DFT results

BaBi₂Te₄ [R3̄m, no. 166]
functional: DFT-HSE06
calculated energy gap: 1.0 eV

VWN [Imma, no. 74]
functional: optB88-vdW
electronic density of states near the Fermi level (within about 0.2 eV): 0.464 states/eV per atom

MnZnSn [P4/nmm]
functional: HISS
remark: not the ground state
average volume per atom: 20 Å³/atom

zirconium tritelluride (ZrTe₃) [P2₁/m, no. 11]
functional: r2SCAN+D3(BJ)
mean nearest-neighbour (NN) distance of zirconium for a coordination number of 8: 3.010 angstrom

Ti3NbMoAl3 [P4mm]
functional: SevenNet-l3i5 (machine-learned potential)
remark: doubtful: it relaxed to a cell whose proportions differ from the given one's by over 8%; without LO-TO splitting
highest Γ-point phonon frequency: 329 cm-1

ZrTiNi₂Ge₄ [P4mm, no. 99], pressurized to 15 GPa
functional: DFT-PBEsol
calculated energy gap: 0.0 eV

BaTiNb2O8 [P-3m1]
functional: DFT-r2SCAN
calculated energy gap: 3.4 eV

Ti₅MoN₆ [P6̄2m, no. 189]
functional: DFT-PBEsol
net magnetization: 0.2 μB per atom

bismuth oxyselenide (Bi₂O₂Se) [I4/mmm, no. 139]
functional: PBE0
calculated energy gap: 1.8 eV

BaInAlGe₂ [P3m1, no. 156]
functional: MS0
electronic density of states near the Fermi level (within about 0.2 eV): 0.089 states/eV per atom

TaW₃ [P4/nmm, no. 129]
functional: r2SCAN+rVV10+SOC
calculated energy gap: 0.0 eV

BeCN2 [I-4m2], +1% uniaxial strain along [001]
functional: DFT-r2SCAN
energy difference ΔE with respect to the unstrained lattice: 1.173 meV/atom
uniaxial normal stress (compression negative): 4.166 GPa